{"compound": "clean Au(111) single-crystal surface", "system": "ordered monolayer of the phosphonic acid C6H6F9O3P (R-PO(OH)2 → RPO3H* + ½ H2, R = 1H,1H,2H,2H-perfluorohexyl), 2.75 × 10¹⁴ molecules/cm², 1 per cell", "method": "rev-vdW-DF2", "remark": "without the herringbone reconstruction", "no. of gauche bonds in tails [per cell]": 0, "average number of bonds to the surface [per molecule]": 2, "average distance from the adsorbate's O to the surface Au atoms it is bonded to [Å]": 2.30}
{"compound": "reaction Ni(tmeda)Cl2* → Ni(CH3N(CH2)CH2CH2N(CH3)CH3)Cl2* + H* on Al/Ni-terminated NiAl(110) precovered with 11.0 H per nm²", "system": "1.64 nm² cell, tmeda: tetramethylethylenediamine", "method": "optB88-vdW//rev-vdW-DF2", "remark": "the same calculation in rev-vdW-DF2 missed its lab check on clean surfaces' barriers; any barrier to entering the layer is left out", "transition-state energy relative to the gas-phase reactant [eV]": -0.34}
{"compound": "freestanding (101)-oriented HfO2 thin film 8 cation layers thick, cut from the ferroelectric orthorhombic Pca2_1 phase", "system": "polar axis ∥ c, double-sided H2O adsorption at 3 per 36 Å² per face", "method": "r2SCAN+rVV10", "remark": "not checked against measurements; includes the effect of the field from its faces' net charge; it may have no barrier to the lower form; only metastable", "surface excess energy per unit area relative to the parent crystal and gaseous H2O at 0 K, averaged over both sides [J m⁻²]": 0.100, "total energy referenced to the bulk monoclinic (P21/c) crystal and isolated H2O molecules at T = 0 K [meV per cation]": 73.2, "energy relative to the most stable structure found for this film [meV per cation]": 100}
{"compound": "amorphous oxide with a metal composition of In:Ga:Zn = 3:2:1", "system": "Zn atom (bonded to 4 O; 3.64 Å from the defect) at interstitial H (charge +1; as a hydroxyl; nearest metals In at 2.6 Å, In at 2.7 Å, In at 2.7 Å, Ga at 2.8 Å and In at 3.0 Å)", "method": "HSE06 on r2SCAN geometries", "remark": "such values missed their lab check; a learned potential made the glass", "nuclear quadrupole coupling constant C_Q of ⁶⁷Zn [MHz]": 23.3}
{"compound": "W substituted for one Ta atom 0.6 Å beneath the N-terminated (10-11) surface of ε-TaN", "method": "r2SCAN+rVV10 on rescaled rev-vdW-DF2 geometries", "remark": "the same calculation in rev-vdW-DF2 missed its lab check on pure metals", "substitution energy E_sub (W on the Ta site, elemental solid reference states) [eV]": 1.73, "energy of the impurity at this site relative to the same kind of site 3.7 Å deep (negative means more stable here) [eV]": -0.66}
{"compound": "ZnTe:Ga (F-43m, N_Ga = 2.8×10²⁰ cm⁻³, 1.56% of Zn sites)", "system": "periodic impurity array (q = 0), undoped r2SCAN+rVV10 latt. params., w/o SOC", "method": "r2SCAN", "remark": "not checked against measurements; its carriers are neither clearly free nor bound", "Ec(L) − E_CBM in the undoped host [eV]": 0.355}
{"compound": "an adlayer of Cp on Al-terminated D023-ZrAl3(110)", "system": "2.45 nm² cell", "method": "rev-vdW-DF2", "Φ at 4.9 adsorbates per nm² [eV]": 4.25, "mean net charge per adsorbate from Bader analysis, coverage 4.9 per nm² [e]": -0.77}
{"compound": "amorphous GaZnO_x (Ga/Zn = 1/1)", "system": "O atom (bonded to 2 Ga and 1 Zn; 3.75 Å from the defect) at an O vacancy holding one H (charge +1; as H on metal; the missing O was bonded to 2 Ga and 1 Zn; nearest metals Ga at 1.8 Å, Ga at 1.9 Å, Zn at 2.6 Å, Zn at 2.9 Å and Ga at 3.3 Å)", "method": "r2SCAN", "remark": "such values missed their lab check; a learned potential made the glass", "¹⁷O QCC (C_Q) [MHz]": 5.61, "electric field gradient asymmetry parameter": 0.80}
{"compound": "reactant complex of the gas-phase abstraction CuCl + GeH3 → Cu + GeH3Cl", "system": "2S+1 = 2", "method": "PBE0-D3(BJ)//ωB97X-D3(BJ)", "remark": "not checked against measurements", "298 K enthalpy referenced to the isolated reactants [kJ mol⁻¹]": -129.4}
{"compound": "the gas-phase abstraction Ru(cymene)(chd) + CH3 → Ru(cyclo[C(C(CH3)2)CHCHC(CH3)CHCH])(chd) + CH4", "system": "chd: 1,3-cyclohexadiene, cymene: p-cymene", "method": "ωB97X-D3(BJ)", "entropy of activation at 298 K with respect to the free reactants (doublet channel, 1 bar standard state) [J/(mol K)]": -140.5, "change in zero-point energy on going from the free reactants to the doublet transition state [kJ mol⁻¹]": -3.4}
{"compound": "bare α-Al2O3(0001)", "system": "surface Al atom (bonded to 3 O, and to F of the adsorbate; 0.4 Å above the adsorbate-free surface's top heavy atom) beside intact adsorbed SiF2, coverage 0.73 per nm²", "method": "PBEsol ΔSCF on r2SCAN+rVV10 geometries", "remark": "its lab check passed, but had no case like this; partly dissociated, with a bond stretched by over 18%; at best metastable, as a reacted form is lower", "Al 2p3/2 core-level shift with respect to the substrate line [eV]": 0.78}
{"compound": "gaseous NbF4(OiPr)", "system": "name: tetrafluoro(isopropoxo)niobium", "method": "G0W0@ωB97X-D3(BJ)//ωB97X-D3(BJ)", "remark": "not checked against measurements", "ionization energy of occupied level 19, counted from the highest, degenerate levels grouped [eV]": 20.6, "ionization energy of occupied level 20, counted from the highest, degenerate levels grouped [eV]": 23.4, "ionization energy of occupied level 21, counted from the highest, degenerate levels grouped [eV]": 25.5, "ionization energy of occupied level 22, counted from the highest, degenerate levels grouped [eV]": 31.6, "ionization energy of occupied level 23, counted from the highest, degenerate levels grouped [eV]": 35.3, "ionization energy of occupied level 24, counted from the highest, degenerate levels grouped [eV]": 36.2}
{"compound": "a single Mn adatom on diamond(111), with one H on each top C atom", "method": "rev-vdW-DF2", "remark": "the same calculation in r2SCAN+rVV10 missed its lab check on barriers", "lowest hopping diffusion barrier [eV]": 0.000}
{"compound": "zirconium orthosilicate", "space_group": "I41/amd", "system": "Ba_Si", "method": "r2SCAN", "Bader charge of the Ba atom in charge state +3 [e]": 1.58, "Bader charge of the Ba atom in charge state +1 [e]": 1.56, "Bader charge of the Ba atom in charge state 0 [e]": 1.52, "Bader charge of the Ba atom in charge state -2 [e]": 1.47}
{"compound": "titanium disilicide", "space_group": "Cmcm", "system": "Zr diffusing by the vacancy mechanism, Ti-site substitution plus Ti vacancy, a < c < b cell convention", "method": "optB86b-vdW on r2SCAN geometries", "remark": "not checked against measurements", "impurity–vacancy binding energy (positive if attractive) [eV]": 0.05}
{"compound": "ruthenium monoaluminide", "space_group": "Pm-3m", "system": "one Br atom captured by the Al monovacancy, Br neighboring 8 Ru and 6 Al, vacancy creation included, reference states: Br2(g) for added Br, elemental aluminum for removed Al", "method": "r2SCAN+rVV10 on rescaled r2SCAN geometries", "remark": "not checked against measurements", "solution energy without ZPE correction [eV]": 4.08, "solution energy including r2SCAN zero-point energy [eV]": 4.10}
{"compound": "uncovered (110) face of tungsten", "system": "band of the Mo-O stretch of O bonded to Mo and W (mixed with the W-O stretch of O bonded to Mo and W; one mode per cell) at the reacting site after the step MoO2Cl2 → MoOCl2* + O*, 1.1 nm² per periodic cell", "method": "r2SCAN+rVV10", "remark": "not checked against measurements; the product may have lower forms", "IR intensity per cell from the dynamic dipole normal to the surface [km/mol]": 6.7}
{"compound": "wurtzite gallium(III) nitride", "space_group": "P63mc", "system": "Cd_Ga-Ca_Ga pair, charge -1, spin 1/2, about Cs symmetry, nucleus: Cd with 4 N at 2.15 to 2.18 Å, part of the defect, 2.18 Å from the atom with the most spin", "method": "HSE06", "remark": "the isotropic part lacks core polarization", "¹¹¹Cd isotropic hyperfine coupling constant [MHz]": 183, "¹¹¹Cd dipolar hyperfine constant A_dip (A∥ = A_iso + 2A_dip) [MHz]": -13.4}
{"compound": "β-trisilicon tetranitride", "space_group": "P63/m", "system": "Ti_Si-C_Si pair, spin-polarized, total moment 1 μB at charge state +1 and 0 μB at charge state 0, not the lowest-energy structure but a metastable one at charge state +1", "method": "DD-r2SCAN", "remark": "from an extrapolated curve; such barriers missed their lab check, and real ones can be far lower", "Eb,p (classical, CC diagram, q = 0 before capture) [eV]": 0.01, "ΔEb for h⁺ capture (Marcus), initial charge state 0 [eV]": 0.01}
{"compound": "α-cristobalite SiO2(101) with 4.9 single silanols per nm²", "system": "band of the O-C stretch of CH3 bonded to O (mixed with the Hf-O stretch of O bonded to C and Hf; the higher in wavenumber of 2 such; one mode per cell) at the reacting site after the step O-Hf(OMe)3* + H2O → O-Hf(OH)(OMe)2* + MeOH (earlier: Hf(OMe)4 monomer binds at O-H and loses OMe as MeOH), 1.6 nm² cell", "method": "rev-vdW-DF2", "remark": "not checked against measurements; the product may have lower forms", "IR intensity per cell from the dynamic dipole normal to the surface [km/mol]": 160}
{"compound": "breakdown of I2 already adsorbed on mixed aluminum/rhodium-terminated RhAl(110) into 2 adsorbed iodine atoms", "method": "harmonic transition-state theory on RPBE//rev-vdW-DF2", "remark": "no saddle, as the path falls straight to the products; a reactant or product has no intact minimum", "log10 of the reverse reaction rate per site in s⁻¹ at unit coverages and 300 °C": -6.3}
{"compound": "Si(111) with adsorbed H covering the rest of the surface", "system": "band of the Si-H stretch of SiH bonded to three Si (2 modes per cell) at the reacting site after the step SiHCl3(g) → SiHCl2* + Cl* (at two neighbouring top atoms (bare Si and bare Si)), 1.2 nm² per periodic cell", "method": "PBEsol", "remark": "the product may have lower forms", "intensity-weighted ⟨ν̃_harm⟩ [cm^-1]": 2114}
{"compound": "β-carborundum", "system": "vanadium replacing Si, 3C polytype, charge 0, spin 1/2, about D2d symmetry, nucleus: V with 4 C at 1.96 Å, part of the defect and with the most spin", "method": "DD-PBE0 on HSE06 geometries", "Voronoi spin population of the atom [electrons]": 0.978}
{"compound": "wurtzite polymorph of ZnO with Se substituting for 8.33 of every 100 anions", "system": "unstressed, Zn48O44Se4 simulation cell, collective (uniform) polarization switching through a layered hexagonal intermediate structure", "method": "PBEsol", "remark": "not checked against measurements", "polarisation switching barrier [meV per formula unit]": 175.4, "reaction energy of polarization switching, E_final − E_initial, without dopant rearrangement [meV per formula unit]": 0.0, "half of the polarisation reversal 2P_s along the c-axis [μC/cm²]": 81.7}
{"compound": "amorphous oxide with a metal composition of In:Ga:Zn = 3:1:1", "system": "O atom (bonded to 1 In and 3 Zn; 2.96 Å from the defect) at an O vacancy with one H 3.6 Å away (charge -1; as H on metal; the missing O was bonded to 2 In and 1 Zn; the metals nearest to the vacant site are In at 1.6 Å, In at 2.1 Å, In at 2.2 Å, Zn at 2.6 Å and Zn at 3.1 Å)", "method": "r2SCAN", "remark": "not checked against measurements; a learned potential made the glass; it may ionize in a larger cell; metals trap two of the electrons, and in HSE06 such forms are almost never as stable as charge +1; without the cell's charged background, about 0.2 eV higher per unit of positive charge; with the core hole its sign may differ", "initial-state O 1s core-level binding energy shift relative to the O average in the defect-free film [eV]": 0.28, "initial-state O 1s core-level shift (CLS) from the same atom's binding energy in the pristine structure [eV]": 0.33}
{"compound": "HfZrO4", "space_group": "Pc", "system": "F on O's site next to La on Hf's site, polar orthorhombic phase, Hf and Zr in alternate (001) planes, charge -1, spin 1/2, on the O site with 1 Hf and 2 Zr at a mean 2.11 Å, about C1 symmetry, nucleus: Hf with 7 O at 2.05 to 2.23 Å, 3.38 Å from the atom with the most spin", "method": "DD-PBE0 on HSE06 geometries", "Voronoi spin population of the atom [electrons]": 0.017}
{"compound": "(0001)-oriented wurtzite AlN between shorted (110)-oriented tungsten electrodes", "system": "8 cation planes thick, bcc W strained to fit the film, abrupt single-domain model, polarized from bottom to top, with one N vacancy in the layer of cation plane 2 from the bottom, one per 42 Å², neutral cell, planes counted from the interface that the polarization points away from", "method": "r2SCAN+rVV10", "remark": "not checked against measurements", "out-of-plane polar shift between the cation and anion sublattices at cation layer 1 [Å]": 0.45, "out-of-plane polar shift between the cation and anion sublattices at cation layer 3 [Å]": 0.60, "out-of-plane polar shift between the cation and anion sublattices at cation layer 4 [Å]": 0.61, "out-of-plane polar shift between the cation and anion sublattices at cation layer 5 [Å]": 0.60, "out-of-plane polar shift between the cation and anion sublattices at cation layer 6 [Å]": 0.60, "out-of-plane polar shift between the cation and anion sublattices at cation layer 7 [Å]": 0.61}
{"compound": "amorphous form of Ga2O3", "system": "O atom (bonded to 2 Ga; 3.71 Å from the defect) at an O vacancy holding one H (charge +1; as H on metal; the missing O was bonded to 3 Ga; nearest metals Ga at 1.7 Å, Ga at 2.1 Å, Ga at 2.3 Å, Ga at 3.3 Å and Ga at 3.3 Å)", "method": "HSE06 on r2SCAN geometries", "remark": "such values missed their lab check; a learned potential made the glass", "¹⁷O QCC (C_Q) [MHz]": 6.08}
{"compound": "amorphous oxide with a metal composition of In:Ga:Zn = 1:2:1", "system": "O atom (bonded to 3 Ga and 1 Zn; 2.72 Å from the defect) at an O vacancy holding two H (charge 0; as two H on metals; the missing O was bonded to 2 Ga and 1 Zn; nearest metals Ga at 1.7 Å, Zn at 2.6 Å, Ga at 2.6 Å, Ga at 3.1 Å and Ga at 3.1 Å)", "method": "r2SCAN", "remark": "not checked against measurements; a learned potential made the glass; includes a lasting rearrangement of the glass; with the core hole its sign may differ", "initial-state O 1s core-level binding energy shift relative to the O average in the defect-free film [eV]": 0.10, "initial-state O 1s core-level shift (CLS) from the same atom's binding energy in the pristine structure [eV]": -0.48}
{"compound": "polar orthorhombic (Pca21) Hf0.5Zr0.5O2 with Ba on 6.25% of the cation sites and compensating vacancies on 3.12% of the O sites", "system": "coherent with the (001) plane of the polar phase at 0% biaxial strain, in its own most stable orientation, one SQS supercell (Hf15Zr15Ba2O62)", "method": "HSE06 on r2SCAN+rVV10 geometries", "remark": "not checked against measurements", "energy above the polar Pca2_1 film [meV per formula unit]": 0.0}
{"compound": "initially bare Rh(111), after adsorbing 4.0 F per nm²", "system": "removal of one surface atom as Rh(g), 0.75 nm² cell", "method": "rev-vdW-DF2//r2SCAN+rVV10", "remark": "not checked against measurements; an upper bound; r2SCAN+rVV10's magnetism here may be an artefact", "removal energy of the most easily removed site found, with surface species providing any ligands [eV]": 6.94}
{"compound": "splitting of surface-bound Al(CH3)2Cl into adsorbed Al(CH3)2 and one chlorine adatom on the aluminum-terminated (110) face of Al3Ta precovered with 17.9 tantalum atoms per square nanometer", "system": "slab cell with a surface area of 1.4 nm²", "method": "optB88-vdW//rev-vdW-DF2", "remark": "the same calculation in rev-vdW-DF2 missed its lab check on clean surfaces' barriers; the clean surface was searched harder than the layer; no saddle was found on the path; the clean surface's value is doubtful", "shift in the gas-referenced energy maximum of the proposed path relative to the clean surface [eV]": -2.26}